DFT results

| formula | symmetry | theory | remark | largest atomic moment [μB] | magnetisation [T] | size of the spin polarisation at Fermi level [%] | lead of parallel spins over the best other order [meV per magnetic atom] |
|---|---|---|---|---|---|---|---|
| Fe2Cl5 | C2/m | r²SCAN+rVV10 | the magnetic order is undecided | 3.70 | 0.00 | 0.0 | -1 |